Computed values

* ZrSeTe, freestanding sheet, under an in-plane biaxial strain of -1.5%: vdW-DF-cx (remark: doubtful) E_vac − E_F 4.90 eV
* titanium(III) fluoride, freestanding sheet, under an in-plane biaxial strain of +1%: WC E_vac − E_F 4.71 eV